Within rev-vdW-DF2, the Hf(HBr)(NH)Br3 adsorbate on the Hf/N-terminated HfN(100) facet (remark: the program warned about an electronic state) is found to have a shortest bond from adsorbate Hf to surface N of 2.15 Å, a shortest bond from adsorbate Hf to surface Hf of 3.08 Å, a shortest bond from adsorbate Br to surface Hf of 2.77 Å, a shortest bond from adsorbate N to surface Hf of 2.11 Å, a longest Hf-Br bond length within the adsorbate of 3.01 Å and a Br-H bond length within the adsorbate of 1.44 Å.
Within r2SCAN, an In atom (bonded to 5 O and 1 H; to 6 O without the defect; 2.17 Å from the defect) at an O vacancy holding two H (charge 0; as two H on metals; the missing O was bonded to 2 In and 2 Zn; nearest metals Zn at 1.9 Å, In at 2.1 Å, In at 2.2 Å, Zn at 3.0 Å and Zn at 3.3 Å) in amorphous In-Zn mixed oxide with a molar In-to-Zn ratio of 1:2 (remark: such values missed their lab check, which had only other elements; a learned potential made the glass) is found to have a quadrupole coupling C_Q of ¹¹⁵In of 119 MHz and a field-gradient asymmetry η of 0.15.
The reaction O-H* + MoO2Cl2 → O-MoO2Cl* + HCl at a full inhibitor layer of 1,2,4-triazole (bound by triazole + OH* → C2H2N3* + H2O; 3.4 per nm²), less one molecule per cell, on amorphous SiO2 with 4.1 OH per 100 Å² of surface (1.45 nm² periodic slab, gas held at 10 Pa) was studied in transition-state theory on ωB97M-V//r2SCAN+rVV10 (remark: not checked against measurements; one patch of a glass that a learned potential made; the slab has a lower form; with estimated vibrations), where its log10 of the net rate per site in s⁻¹, ignoring competing reactions (250 °C) equals 1.0, its log10 of the net rate per site in s⁻¹, ignoring competing reactions (400 °C) equals 0.7 and its log10 of the net rate per site in s⁻¹, ignoring competing reactions (550 °C) equals 0.5.
The reaction 2 P (top layer) → P2(g) + a dimer vacancy (desorption of a group V dimer) at the two atoms of one dimer (bare P and bare P) on clean Si(001) 2×1 (lateral cell area of 2.36 nm²) was studied in r2SCAN+rVV10 (remark: not checked against measurements; its electronic state is in doubt), where its reaction energy (to the separated products) equals 5.07 eV.
An O atom (bonded to 1 Ga and 3 Zn; 3.82 Å from the defect) at interstitial H (charge -1; as a hydroxyl; nearest metals In at 2.5 Å, In at 2.5 Å, In at 2.8 Å, Zn at 2.8 Å and In at 3.0 Å) in a-InGaZnO4 (cooling rate 270 K/ps) was studied in r2SCAN (remark: such values missed their lab check; a learned potential made the glass; metals trap two of the electrons, and in HSE06 such forms are almost never as stable as charge +1), where its quadrupole coupling C_Q of ¹⁷O equals 1.90 MHz and its field-gradient asymmetry η equals 0.74.
the gas-phase reaction MoF5 + SiH4 → MoHF4 + SiH3F was studied in CCSD(T)//PBE0-D3(BJ) (remark: not checked against measurements), where its activation enthalpy at 298 K (one step, from separated reactants) equals 42.6 kJ/mol.
single W adatom on a free-standing pristine 1T-PtSe2 monolayer was studied in rev-vdW-DF2 on r2SCAN+rVV10 geometries (remark: the same calculation in r2SCAN+rVV10 missed its lab check; may not be converged), where its binding energy (at its deepest site, against the free atom, positive if bound) equals 6.01 eV and its energy relative to the free atom (at the transition state for passing through) equals -5.09 eV.
Within scalar-relativistic r2SCAN, a two-atom system of uncharged Kr and Mo in free space (lowest-lying state found, rV(r)/(Z_1Z_2) in atomic units) (remark: not checked against measurements) is found to have a screening function (1.3 Å apart) of 0.00349, a screening function (1.4 Å apart) of 0.00255, a screening function (1.5 Å apart) of 0.00186, a screening function (1.6 Å apart) of 0.00136, a screening function (1.8 Å apart) of 0.000734 and a screening function (2 Å apart) of 0.000422.
Within r2SCAN, the Σ41 (540)[001] symmetric tilt grain boundary in bcc W (remark: not checked against measurements) is found to have a work of separation of 5.58 J/m².
An O atom (bonded to C) of intact adsorbed tricarbonyl(1,3-cyclohexadiene)ruthenium on monoclinic HfO2(-111) hydroxylated to 2.3 bridged and 2.3 terminal OH groups/nm² (areal coverage of 0.76 per square nanometer) was studied in r2SCAN on r2SCAN+rVV10 geometries, where its Bader charge of O (ground state) equals -1.15 e, its Bader charge of O (with the core hole, counting its charge) equals -0.69 e and its adsorbate's gain of Bader electrons with the core hole (which overstates the charge transfer) equals 0.08.
Within RPBE//rev-vdW-DF2, surface-bound NH on aluminum-terminated Al3Ta(110) (remark: the same calculation in rev-vdW-DF2 missed its lab check) is found to have a formation energy (against NH3(g) and H2(g)) of -0.43 eV.
Within HSE06, the vacancy–aluminum complex (VC–AlSi) in 4H-silicon carbide (4H polytype, charge -2, spin 1/2, on the hexagonal site of Si and the quasi-cubic site of C, about Cs symmetry, nucleus: Si with 3 C at 1.90 to 1.94 Å, with the most spin, mean of 2 alike) (remark: the isotropic part lacks core polarization) is found to have a principal ²⁹Si hyperfine value (smallest in size) of -313 MHz, a principal ²⁹Si hyperfine value (middle in size) of -319 MHz and a principal ²⁹Si hyperfine value (largest in size) of -408 MHz.
The reaction AlEt3 → AlEt2* + Et* (AlEt3 = triethylaluminium) at a full inhibitor layer of butanethiol (bound by BuSH → C4H9S* + ½ H2; 5.9 per nm²), less one molecule per cell, on bare Mo(110) (1.54 nm² cell) was studied in optB88-vdW//r2SCAN+rVV10 (remark: not checked against measurements; the inhibitors move aside, over an unknown barrier), where its reaction energy (from the separated reactants to the adsorbed products) equals 0.76 eV.
Within RPBE on r2SCAN+rVV10 geometries, a shorted capacitor of tetragonal (P4mm) BaTiO3 (001) between TiN(001) electrodes (17 cation planes thick, ending in BaO, rock-salt TiN strained to fit the film, abrupt single-domain model) (remark: not checked against measurements; the electrode is strained by up to 6.1%; carriers spilled into the film in r2SCAN+rVV10, so barriers and fields reflect a pinned band edge, not the interface) is found to have an out-of-plane electric field in the film (negative if it opposes the polarization) of 1.4 MV/cm.
a two-atom system of uncharged Cl and Br in free space (lowest-lying state found, measured from the free-atom dissociation limit) was studied in scalar-relativistic MP2 (remark: not checked against measurements), where its interaction energy (1.5 Å apart) equals 8.838 eV, its interaction energy (1.6 Å apart) equals 4.085 eV, its interaction energy (1.8 Å apart) equals -0.691 eV and its interaction energy (2 Å apart) equals -2.227 eV.
Within collision theory for hard spheres 5 Å across, the gas-phase oxygen transfer Ir(EtCp) + N2O → IrO(EtCp) + N2 (remark: not checked against measurements; no saddle was found, and the real rate may be far lower; needs a change of spin, so may be far slower) is found to have a log10 of an upper bound on the rate constant in cm³ molecule⁻¹ s⁻¹ (100 °C, singlet path, high-pressure limit) of -9.4, a log10 of an upper bound on the rate constant in cm³ molecule⁻¹ s⁻¹ (200 °C, singlet path, high-pressure limit) of -9.4, a log10 of an upper bound on the rate constant in cm³ molecule⁻¹ s⁻¹ (300 °C, singlet path, high-pressure limit) of -9.4 and a log10 of an upper bound on the rate constant in cm³ molecule⁻¹ s⁻¹ (400 °C, singlet path, high-pressure limit) of -9.3.